DFT results

DD-PBE0 predicts that B2AsP (P-4m2) (4 + 4 superlattice) has a median optical transition energy E_med of 6.636 eV.
HSEsol gives Mg2C3 (C2/m) a median optical transition energy E_med of 5.075 eV.
B3PW91 predicts that Ag2SiSSe2 (Cmc21, #36) has a median optical transition energy E_med of 6.281 eV.
HSE06 predicts that BaPbTi2O6 (P4mm, #99) (superlattice, 1/1 stacking) has a median optical transition energy E_med of 7.958 eV.
r²SCAN gives tetragonal lead titanate (remark: doubtful: it relaxed to a cell whose proportions differ from the given one's by over 8%) a median optical transition energy E_med of 6.490 eV.
r²SCAN predicts that MgCdC3 (P2/c) (2 + 2 superlattice) has a median optical transition energy E_med of 3.952 eV.
LDA gives AlGaS2Te (Imm2, #44) (superlattice, 1/1 stacking) a median optical transition energy E_med of 5.109 eV.
HSE06 predicts that Rb2Pb2AsBi (P3m1, #156) has a median optical transition energy E_med of 2.886 eV.
HSEsol gives Mg4ZnHgAs4 (P3m1, #156) (superlattice, 1/1 stacking) a median optical transition energy E_med of 3.733 eV.
TASK predicts that Cu2ScAlO4 (R-3m, #166) (superlattice, 1/1 stacking) has a median optical transition energy E_med of 6.675 eV.
revM11 predicts that NaLiSc2S4 (P3m1, #156) (superlattice, 2/2 stacking) has a median optical transition energy E_med of 12.25 eV.
evGW@r2SCAN gives ScInN2 (Cmmm, #65) (superlattice, 1/1 stacking) a median optical transition energy E_med of 6.800 eV.
HSE06 predicts that LuKF4 (P4/mmm, #123) has a median optical transition energy E_med of 15.77 eV.
HSE06 gives silicon (P43212, #96) a median optical transition energy E_med of 3.746 eV.
r²SCAN gives ZnCdC2N4 (P-3m1, #164) (superlattice, 3/3 stacking) a median optical transition energy E_med of 7.382 eV.
evGW0@PBEsol gives chalcopyrite CuBS2 a median optical transition energy E_med of 6.639 eV.
PBEsol gives Zr2HfGeO8 (P-1, #2) (superlattice, 2/2 stacking) a median optical transition energy E_med of 8.347 eV.
SCAN+rVV10 predicts that α-PbO2-type tin dioxide (Pbcn, #60) has a median optical transition energy E_med of 9.469 eV.
GW (G0W0 from r2SCAN) gives post-perovskite magnesium metagermanate a median optical transition energy E_med of 13.60 eV.
HSE06 predicts that AlGaSSe2 (Pmm2, #25) (superlattice, 2/2 stacking) has a median optical transition energy E_med of 7.074 eV.
GW (G0W0 from PBEsol) predicts that Mg3ZnSe2S2 (Cmm2) (1 + 1 superlattice) has a median optical transition energy E_med of 7.793 eV.
evGW0@r2SCAN gives LaYAl2O6 (P4/mmm, #123) (superlattice, 1/1 stacking) a median optical transition energy E_med of 11.08 eV.
HSE06 predicts that SnSiO4 (I41/a) has a median optical transition energy E_med of 12.37 eV.
HSE06 gives BaSrCd2Bi2H2 (P4mm, #99) (superlattice, 1/1 stacking) a median optical transition energy E_med of 3.371 eV.
PBEsol predicts that RbKCu2C4 (P-4m2) (1 + 1 superlattice) has a median optical transition energy E_med of 4.023 eV.
HSE06 gives tetragonal barium titanate (remark: doubtful: two programs disagree under PBEsol) a median optical transition energy E_med of 9.171 eV.
PBEsol gives HfTiGe2O8 (I-4, #82) (superlattice, 1/1 stacking) a median optical transition energy E_med of 7.173 eV.
DD-RSH-CAM gives Sr2H2O2ClBr (P3m1) a median optical transition energy E_med of 12.84 eV.
r²SCAN predicts that scheelite-type zirconium germanate has a median optical transition energy E_med of 9.181 eV.
r2SCANh predicts that chalcopyrite copper gallium sulfide has a median optical transition energy E_med of 6.658 eV.
PBEsol gives SrZnPF (P4/nmm) a median optical transition energy E_med of 4.502 eV.
HSE06 gives CaMgPN3 (Cm, #8) (superlattice, 1/1 stacking) a median optical transition energy E_med of 9.656 eV.